Calculated properties

Within r2SCAN+rVV10, rhombohedral Ca2AsI(0001)/cubic BeS(110) is found to have a W_sep of 0.0878 J m-2, a shortest film–substrate distance of 2.55 Å and an interfacial dipole of -0.795 eV.

Within r2SCAN+rVV10, I4/mmm Ba2ZrS4(001) on Ama2 Sr2SnS4(010) is found to have a W_sep of 0.466 J m-2, a shortest film–substrate distance of 2.75 Å and an interfacial dipole of 0.0544 eV.

F-43m ZnSe(110) on P21/c Ba3As14(010), fit 2 was studied in r2SCAN+rVV10, where its W_sep equals 0.535 J m-2, its shortest film–substrate distance equals 2.49 Å and its interfacial dipole equals 0.482 eV.

Within r2SCAN+rVV10, Fm-3m SrF2(111) on P63/mmc GaS(0001), fit 2 is found to have a W_sep of 0.215 J m-2, a shortest film–substrate distance of 3.00 Å and an interfacial dipole of -0.0390 eV.

cubic Li2Se(110)/tetragonal CuInSe2(110) was studied in r2SCAN+rVV10, where its W_sep equals 0.990 J m-2, its shortest film–substrate distance equals 2.45 Å and its interfacial dipole equals -0.920 eV.

Within r2SCAN+rVV10, cubic InAs(111)A/rhombohedral ZnGeO3(0001) is found to have a W_sep of 0.868 J m-2, a shortest film–substrate distance of 2.40 Å and an interfacial dipole of 0.141 eV.

rhombohedral InF3(01-12)/tetragonal AlInP2(100) [zincblende (110)] was studied in r2SCAN+rVV10, where its W_sep equals 1.41 J m-2, its shortest film–substrate distance equals 1.74 Å and its interfacial dipole equals -0.129 eV.

cubic SrCl2(110)/trigonal La2O3(0001) was studied in r2SCAN+rVV10, where its W_sep equals 0.673 J m-2, its shortest film–substrate distance equals 2.40 Å and its interfacial dipole equals -0.275 eV.

cubic SrF2(110)/PbFCl-type NdOCl(001) was studied in r2SCAN+rVV10, where its W_sep equals 0.344 J m-2, its shortest film–substrate distance equals 2.99 Å and its interfacial dipole equals -0.291 eV.

Fm-3m Pt(100) on P63mc BeO(10-10), fit 4 was studied in r2SCAN+rVV10 (remark: this method failed a lab check: work of separation), where its W_sep equals 1.40 J m-2.

Within r2SCAN+rVV10, Pnma LaAsTe(101) on I4/m Ba2CaWO6(110) is found to have a W_sep of 0.901 J m-2, a shortest film–substrate distance of 2.55 Å and an interfacial dipole of 1.57 eV.

Within r2SCAN+rVV10, tetragonal Ca4Sb2O(001)/cubic Ca3BiN(110) is found to have a W_sep of 0.604 J m-2, a shortest film–substrate distance of 3.03 Å and an interfacial dipole of 0.883 eV.